Calculated properties

1. Cs2Mn3Cl8 (space group C2/m): r2SCAN+U+rVV10 mean Bader atomic volume of cesium 38.1 Å³, mean Bader atomic volume of manganese 11.5 Å³, mean Bader atomic volume of chlorine 31.6 Å³
2. K3Pd3P2 (space group R-3m): r2SCAN meta-GGA NN Pd–P separation 2.34 Å, NN K–P separation 3.30 Å, shortest K–K distance 3.56 Å
3. NaTl3Te2 (space group C2/m): r2SCAN+rVV10 NN Na–Te separation 3.04 Å, NN Tl–Te separation 3.19 Å
4. ZrMn5Ga7 (space group Imm2): r2SCAN meta-GGA mean atomic volume 15.0 Å³ per atom